{"formula": "Ni8Sn", "sg": "I4/mmm, No. 139", "xc": "r²SCAN", "net spin moment [Bohr magnetons per atom]": 0.47}
{"formula": "NaV3O6", "sg": "P63/m, No. 176", "xc": "r²SCAN", "net spin moment [Bohr magnetons per atom]": 0.40}
{"formula": "GdY3RuCl5", "sg": "P1, No. 1", "xc": "r2SCAN+U", "remark": "the magnetic order is undecided", "net spin moment [Bohr magnetons per atom]": 0.35}
{"formula": "cubic double perovskite Sr2AlSbO6", "xc": "r2SCAN+rVV10", "net spin moment [Bohr magnetons per atom]": 0.00}
{"formula": "Co2HfSnO6", "sg": "P3", "xc": "r2SCAN+U+rVV10", "net spin moment [Bohr magnetons per atom]": 0.00}
{"formula": "RhBi3", "sg": "Im-3, No. 204", "xc": "r2SCAN+rVV10", "net spin moment [Bohr magnetons per atom]": 0.00}
{"formula": "Y4B", "sg": "P21/m, No. 11", "xc": "r²SCAN", "remark": "the magnetic order is undecided", "net spin moment [Bohr magnetons per atom]": 0.28}
{"formula": "Zr3O", "sg": "P-31m, No. 162", "xc": "r²SCAN", "net spin moment [Bohr magnetons per atom]": 0.00}
{"formula": "Ag3W2O8", "sg": "C2/m, No. 12", "xc": "HSE", "remark": "the magnetic order is undecided", "net spin moment [Bohr magnetons per atom]": 0.08}
{"formula": "Na2SiH6", "sg": "P-3m1", "xc": "r²SCAN", "net spin moment [Bohr magnetons per atom]": 0.00}
{"formula": "LaScCo2C2", "sg": "P-4m2, No. 115", "xc": "GGA-PBEsol", "net spin moment [Bohr magnetons per atom]": 0.00}
{"formula": "SrMg2O3", "sg": "Immm, No. 71", "xc": "r2SCAN+rVV10", "net spin moment [Bohr magnetons per atom]": 0.00}
{"formula": "V2GaSn", "sg": "P4/nmm, No. 129", "xc": "r²SCAN", "net spin moment [Bohr magnetons per atom]": 0.00}
{"formula": "ordered K0.75Li0.25Ge", "sg": "Pnma, No. 62", "xc": "HSE", "net spin moment [Bohr magnetons per atom]": 0.00}
{"formula": "Cs8AuTl3In5Ga3", "sg": "R3c, No. 161", "xc": "r2SCAN+rVV10", "net spin moment [Bohr magnetons per atom]": 0.00}
{"formula": "Zr2SiO6", "sg": "P21/c, No. 14", "xc": "r²SCAN", "net spin moment [Bohr magnetons per atom]": 0.00}
{"formula": "SrNb", "sg": "P-3m1, No. 164", "xc": "r²SCAN", "remark": "the magnetic order is undecided", "net spin moment [Bohr magnetons per atom]": 0.01}
{"formula": "Cu11O5", "sg": "P-1, No. 2", "xc": "r²SCAN", "net spin moment [Bohr magnetons per atom]": 0.01}
{"formula": "NiPdCu2", "sg": "P4/mmm", "xc": "GGA-PBEsol", "net spin moment [Bohr magnetons per atom]": 0.00}
{"formula": "arsenic(III) selenide (As2Se3)", "sg": "Pbcn, No. 60", "xc": "r²SCAN", "net spin moment [Bohr magnetons per atom]": 0.00}
{"formula": "Fe2AgGe", "sg": "P-3, No. 147", "xc": "r²SCAN", "remark": "the magnetic order is undecided", "net spin moment [Bohr magnetons per atom]": 1.23}
{"formula": "La2Mg2Te5", "sg": "Cmc21", "xc": "r2SCAN+rVV10", "net spin moment [Bohr magnetons per atom]": 0.00}
{"formula": "CrRuO5", "sg": "C2/c, No. 15", "xc": "HSE06+D3", "net spin moment [Bohr magnetons per atom]": 0.00}
{"formula": "SrCuMn2O5", "sg": "Pnma, No. 62", "xc": "r2SCAN+U", "net spin moment [Bohr magnetons per atom]": 0.78}